DFT results

| formula | case | functional | remark | bulk-to-segregation-site energy difference for the solute, substitutional in bulk CuAl$_2$ as reference (negative = exothermic segregation) [eV] |
|---|---|---|---|---|
| substitutional Ti on the Al sublattice at the Σ5 (310)/[001] STGB in θ-CuAl$_2$ | substituting on the most open Al site, one solute atom per 0.91 nm² | r²SCAN | not checked against measurements | -0.51 |